Calculated properties

r2SCAN predicts that an isolated Au solute atom in orthorhombic Mn3B4 (Immm) (remark: it replaces Mn; with a chemical potential of -0.86 eV for the replaced atom) has a heat of solution with respect to the pure elemental solute of 2.85 eV.
r2SCAN+rVV10 predicts that tetragonal HgCd3Te4 (P-4m2) has an E_hull of 3 meV per atom, a cohesive energy (E_coh) of 2.27 eV/atom, a D_calc of 6.28 g cm⁻³ and a ΔH_f (incl. SOC) of -0.423 eV/atom.
r2SCAN with HSE06 band edges predicts that Sr_Rb in monoclinic RbBaScSi3O9 (P21/c) (remark: further charges may be stable) has a luminescence band width at 300 K for capture of a hole by the defect with charge 0 of 0.60 eV.
r2SCAN gives the cubic Sc3SnC (111) surface (Pm-3m) (terminated by half a layer of C over Sc3Sn) a mean in-plane tensile surface stress of 0.6 N/m.
HSE06 predicts that the (010) face of orthorhombic cesium tetrafluoroantimonate(III) (CsSbF4) (Pbam) (terminated by 2 F over half a layer of Sb and 2 F, from the bulk band edges) has an E_vac − E_VBM of 7.8 eV.
HSE06 gives H_i in orthorhombic Ag2SnSe2S (Cmc21) a (+/0) CTL above the VBM of 0.80 eV and a (+/0) CTL below the CBM of 0.01 eV.
r2SCAN predicts that the tetragonal Si2BAs (001) surface (I-42d) (terminated by BAs over 2 Si, from the bulk band edges) has an electron affinity χ of 4.8 eV.
r2SCAN gives the orthorhombic Bi2OS2 (100) surface (Cmc21) (terminated by Bi2OS2 over Bi2OS2) an O surface-atom displacement along the outward normal, referenced to the slab center of -0.09 Å.